{"compound": "Ag₂SnTe₂S", "space_group": "Cmc2₁", "method": "HSE06 with independent particles", "electronic permittivity by independent particles on HSE06's bands": 8.78, "absorption coefficient at 248 nm on HSE06's bands [per μm]": 70.08}
{"compound": "Na₃Mg₂SbS₆", "space_group": "C2/m", "method": "HSE06 with independent particles", "electronic permittivity by independent particles on HSE06's bands": 5.10, "absorption coefficient at 248 nm on HSE06's bands [per μm]": 6.05}
{"compound": "silver magnesium gallium telluride (AgMg₂GaTe₄)", "space_group": "I4̄2m", "method": "HSE06 with independent particles", "electronic permittivity by independent particles on HSE06's bands": 6.32, "absorption coefficient at 248 nm on HSE06's bands [per μm]": 74.73}
{"compound": "Cs₂TaCl₄F₂", "space_group": "C2/m", "method": "HSE06 with independent particles", "electronic permittivity by independent particles on HSE06's bands": 2.77, "absorption coefficient at 193 nm on HSE06's bands [per μm]": 28.20}
{"compound": "KNd2CuS4", "space_group": "Cmcm", "method": "HSE06 with independent particles", "electronic permittivity by independent particles on HSE06's bands": 5.40, "absorption coefficient at 248 nm on HSE06's bands [per μm]": 57.12}
{"compound": "magnesium mercury cadmium selenide (MgHg₂CdSe₄)", "space_group": "I4̄2m", "method": "HSE06 with independent particles", "electronic permittivity by independent particles on HSE06's bands": 6.50, "absorption coefficient at 248 nm on HSE06's bands [per μm]": 40.98}
{"compound": "AgMg2InTe4", "space_group": "I-42m", "method": "HSE06 with independent particles", "electronic permittivity by independent particles on HSE06's bands": 6.21, "absorption coefficient at 248 nm on HSE06's bands [per μm]": 77.11}
{"compound": "gadolinium disulfide (GdS₂)", "space_group": "P2₁/c", "method": "HSE06 with independent particles", "electronic permittivity by independent particles on HSE06's bands": 7.74, "absorption coefficient at 193 nm on HSE06's bands [per μm]": 130.32}